Computed values

We ran r²SCAN on N on O's site next to Si on Hf's site in monoclinic HfO2 (P21/c) (charge +3, on the O site with 3 Hf at 2.04 to 2.14 Å) (remark: such values missed their lab check, which had only other elements; the frozen core may make Hf's shifts 10 to 20% too large) and found that its Hf 4f binding energy shift relative to defect-free bulk in the initial-state approximation (single atom 2.8 Å from the defect centre) is 0.79 eV and its Hf 4f binding energy shift relative to defect-free bulk in the initial-state approximation (single atom 3.5 Å from the defect centre) is 0.72 eV.